formula	symmetry	system	functional	result
Nb₂AlC	R3̄m	(0001) in-plane biaxial strain of +1.5%	DFT (PBEsol)	DOS within ~0.2 eV of EF 0.506 states/eV per atom; mean magnitude of the group velocity on the Fermi surface 4.338 10⁵ m/s; strain energy 6.491 meV per atom; average of the two in-plane principal stresses (tension taken as positive) 4.830 GPa
ordered TaSi₁.₅Ge₀.₅C₂	I4̄m2	(110) in-plane biaxial strain of -3%	DFT (PBEsol)	DOS within ~0.2 eV of EF 0.524 states/eV per atom; average of the two in-plane principal stresses (tension taken as positive) -6.917 GPa